Crystal & Symmetry & Case & Functional & Remark & Theoretical energy gap between occupied and unoccupied states [eV] \\
\hline
In4P2AsSb & R3m & Sn substituting for In (next to 3 P and 1 Sb), 25% Sn & r2SCAN meta-GGA & - & 0.000 \\
Ga4AsPSb2 & Pm & neutral P-on-Ga antisite (site 1 of 4), 32-atom cell & DFT-LDA & - & 0.000 \\
trigonal hafnium diselenide & P-3m1, No. 164 & $\mathrm{P_{Se}}$, -1% equibiaxial strain parallel to (0001), P doping level 25% & DFT-LDA & - & 0.000 \\
carbon & - & nanosheet, biaxially strained in-plane by +3.2% & GGA-PBEsol & - & 0.000 \\
MoSSe & P3m1 & neutral Se vacancy (site 2 of 4), 36-atom cell & GFN1-xTB (tight binding) & doubtful: it relaxed to a cell whose proportions differ from the given one's by over 8% & 0.120 \\
trigonal Ga$_{3}$InTe$_{2}$Se$_{2}$ & P3m1, No. 156 & $\mathrm{Pb_{Ga}}$ (site 2 of 3), site fraction 1/12 & DFT-LDA & doubtful: the moment doesn't fit the electron count, so bands are partly filled on this k-mesh & 0.000 \\
rhombohedral titanium tin sulfide TiSn$_{3}$S$_{8}$ & R-3m, No. 166 & $\mathrm{Te_{S}}$ (next to 2 Sn and 1 Ti), site fraction 1/16 & DFT-LDA & - & 0.104 \\
trigonal GeIn$_{3}$SbSe$_{7}$ & P3m1, No. 156 & neutral $\mathrm{Ge_{In}}$ (site 2 of 3), 36 atoms per supercell & GGA-PBEsol & - & 0.000 \\